When a W atom (bonded to 5 Cl, and to O of the surface) of intact adsorbed WCl5 on Ru(0001) slab with an ordered (2×2) overlayer of O adatoms in threefold hcp positions (¼ monolayer) (0.99 nm⁻² coverage) is calculated with r2SCAN ΔSCF on r2SCAN+rVV10 geometries (remark: its lab check passed, but had no case like this; its calibration, in a metal, may not carry over; about the mean of a spin-split line; less sure for a transition metal in a compound), the E_B(W 4f7/2) (E_F = 0, calibrated to one experimental line) is 32.23 eV.
When an N atom (in C4H13N2Si; bonded to 2 C and Si; accepting an H bond from O) of the adsorbed product of the step O-H* + SiH(NMe2)3 → O-SiH(NMe2)2* + HNMe2 on hydroxylated α-Al2O3(0001), with 5.1 terminal OH and 5.1 bridging OH per nm² (coverage 0.73 per nm²) is calculated with PBEsol ΔSCF on r2SCAN+rVV10 geometries (remark: its lab check passed, but had no case like this; the product may have lower forms), the N 1s binding energy (referenced to the vacuum level of the adsorbate-free surface, calibrated to one measured line) is 404.04 eV.
When a Zn atom (bonded to 4 O; 3.82 Å from the defect) at interstitial H (charge +1; as a hydroxyl; nearest metals Zn at 2.3 Å, Zn at 2.4 Å, Ga at 2.5 Å, Zn at 2.5 Å and Zn at 2.5 Å) in gallium zinc oxide (amorphous, 1 Ga per 2 Zn) is calculated with r2SCAN (remark: not checked against measurements; a learned potential made the glass; without the cell's charged background, about 0.2 eV higher per unit of positive charge; with the core hole its sign may differ), the initial-state ΔBE(Zn 1s) vs. the Zn mean in the defect-free film is 0.34 eV and the Zn 1s binding energy shift without final-state effects, relative to the same atom in the absence of the defect is 0.06 eV.
We ran rev-vdW-DF2 on SiH3 adsorbed on Ni-terminated δ-Ni2Si(100) (axes b < a < c) precovered with 2.9 PF3 per nm² (1.05 nm² cell) (remark: the layer rearranges into a higher form than its reference, and a lower one may exist) and found that its d_min(Si–Ni), adsorbate Si to surface Ni is 2.25 Å, its minimum Si-Si bond length between adsorbate and surface is 2.88 Å, its d_min(H–Ni), adsorbate H to surface Ni is 1.64 Å and its longest silicon-hydrogen bond length in the adsorbate is 1.66 Å.
When Si2Cl6 on Co/Si-terminated CoSi(100) with 6.8 preadsorbed Cl atoms/nm² (supercell area of 1.17 nm²) is calculated with rev-vdW-DF2 (remark: this method missed its lab check on clean surfaces), the chemisorption or physisorption energy (negative if bound) is -0.47 eV.
When a nitrogen dopant on an oxygen site in m-zirconium oxide (O site type: 3 × Zr at mean 2.09 Å, spin polarization 1 μB at q = +4 and 0 μB at q = +3, metastable minimum used for q = +4) is calculated with DD-r2SCAN (remark: it has rearranged away from the named sites; one charge is never the lowest (negative U); the spin is unsure; the host also self-traps holes; such values missed their lab check), the vertical luminescence energy for valence-band hole capture, initial defect charge +3 is 0.44 eV and the vertical optical ionization energy, hole to the valence band, initial charge state +4 is 3.17 eV.
We ran DD-PBE0 on HSE06 geometries on Tc on Ti's site in rutile TiO2 (space group P42/mnm) (charge 0, spin 3/2, about D2h symmetry, nucleus: Tc with 6 O at 1.99 to 2.00 Å, part of the defect and with the most spin) (remark: transition-metal guests' couplings missed their lab check; the orbital term is left out, and may be large) and found that its isotropic ⁹⁹Tc hyperfine coupling a is -301 MHz and its ⁹⁹Tc dipolar hyperfine constant b (A∥ = a + 2b) is 3.88 MHz.
When the carbon–vacancy pair in germanium-I (at the measured lattice, charge -1, spin 1/2, about Cs symmetry, nucleus: Ge with 4 Ge at 2.44 to 2.48 Å, 3.55 Å from the atom with the most spin, mean of 2 alike) is calculated with HSE06 (remark: sensitive to the k-mesh; rough, as it's sensitive to the k-mesh; the isotropic part lacks core polarization), the ⁷³Ge A-tensor principal component with the smallest absolute value is -11.8 MHz, the ⁷³Ge hyperfine principal value A_2 (ordered by magnitude) is -12.1 MHz and the principal ⁷³Ge HFCC of greatest magnitude is -20.6 MHz.
We ran RPBE//r2SCAN+rVV10 on the reaction Hf(CH3CN)2* + 4 F* → Hf vacancy + HfF4(CH3CN)2(g) at a top Hf atom (originally bonded to 6 F; already out on the surface, 6.3 Å from its lattice site) on fluorinated m-HfO2(-111), F areal density 18.3 × 10¹⁴ cm⁻² (rebuilt surface structure, A_cell = 1.31 nm²) (remark: not checked against measurements; the surface has many rebuilt forms, and lower ones may exist; the surface is metastable, as it has a lower form) and found that its desorption energy of the etching product is 0.94 eV.
We ran optB88-vdW//rev-vdW-DF2 on HCOOH* → HCOO* + H* on Cp-precovered Rh(211) (1.7 Cp/nm²) (supercell area of 1.78 nm²) (remark: the same calculation in rev-vdW-DF2 missed its lab check on clean surfaces' barriers; the search may have missed a lower arrangement of the layer; the clean surface's cell may differ in width) and found that its ΔE_TS relative to the clean surface (gas-phase reference for both) is -0.11 eV.
We ran HSE06 on gold at a substitutional site neighboring boron at a substitutional site in c-silicon (net magnetization 1 μB (q = +1), 2 μB (q = 0)) (remark: the spin is unsure) and found that its donor level (+1/0) above E_v is 0.26 eV and its donor level (+1/0) below E_c is 0.88 eV.
When a Ge dangling bond bonded to two Si atoms and one Ge atom near the interface between SiO2 and fully relaxed Si0.25Ge0.75(001) (1.4 Å into the Si0.25Ge0.75 from interface 1, total charge 0, reaction: Ge• + HCl → Ge-Cl + H) is calculated with LC-ωPBE (remark: one path at one site in one model; the released atom ends up bonded, not free; not checked against measurements), the activation barrier in the forward direction is 1.29 eV, the reverse barrier is 1.37 eV and the reaction energy ΔE_r (E_FS − E_IS) is -0.08 eV.